{"formula": "CuO", "sg": "P42/mmc", "case": "P substituting for O, 12.5% P", "xc": "DFT (r2SCAN)", "density of states within about 0.4 eV of the Fermi energy [states/eV per atom]": 0.464}
{"formula": "trigonal hafnium tantalum niobium nitride HfTaNbN3", "sg": "P3m1", "case": "neutral missing Hf atom (VHf) (site 1 of 2), 48-atom cell", "xc": "SOGGA", "density of states within about 0.4 eV of the Fermi energy [states/eV per atom]": 0.253}
{"formula": "Zr3Se2", "sg": "I4/mmm", "case": "C substituting for Se, 6.25% C", "xc": "HISS", "density of states within about 0.4 eV of the Fermi energy [states/eV per atom]": 0.285}
{"formula": "tetragonal yttrium disilicide", "xc": "N12", "density of states within about 0.4 eV of the Fermi energy [states/eV per atom]": 0.441}
{"formula": "tetragonal CaRhAl5 intermetallic", "sg": "P4/mmm", "case": "Ga at the Al position (GaAl) (12-fold site), 1 in 20", "xc": "DFT (PBEsol)", "remark": "doubtful", "density of states within about 0.4 eV of the Fermi energy [states/eV per atom]": 0.349}
{"formula": "HgSb2", "sg": "P-3m1", "xc": "HSE03", "density of states within about 0.4 eV of the Fermi energy [states/eV per atom]": 0.307}
{"formula": "orthorhombic niobium molybdenum vanadium sulfide Nb2MoVS8", "sg": "Pmm2", "xc": "rVV10", "density of states within about 0.4 eV of the Fermi energy [states/eV per atom]": 0.490, "spin polarisation of the electronic states near the Fermi level [%]": -14.18, "largest local spin magnetic moment μ_spin [μB]": 1.012}
{"formula": "trigonal titanium indium oxide Ti9In3O2", "sg": "P-3m1", "case": "Zr at the Ti position (ZrTi) (13-fold site), 1 in 18", "xc": "optB86b-vdW+U", "density of states within about 0.4 eV of the Fermi energy [states/eV per atom]": 0.890}